| formula | system | functional | remark | result |
|---|---|---|---|---|
| hydrogen loss from adsorbed CH<sub>3</sub>CH<sub>2</sub>OH (CH<sub>3</sub>CH<sub>2</sub>OH* → CH<sub>2</sub>CH<sub>2</sub>OH* + H*) on the Ir(111) slab carrying 1.9 preadsorbed C5H4Me groups per nm² | 1.61 nm² of surface per periodic cell | RPBE//rev-vdW-DF2 | the reactant is unbound in this method, so this means little | activation barrier relative to the adsorbed reactant 1.19 eV |
| 4H-SiC | Mg-Si pair (Mg<sub>Si</sub>–Si<sub>C</sub>), 4H polytype, charge +3, spin 1/2, on the quasi-cubic site of C and the quasi-cubic site of Si, about Cs symmetry, nucleus: Si with 4 C at 1.88 to 1.93 Å, 2.93 Å from the atom with the most spin | r2SCAN on HSE06 geometries | - | Voronoi atomic spin population ρ 0.015 electrons |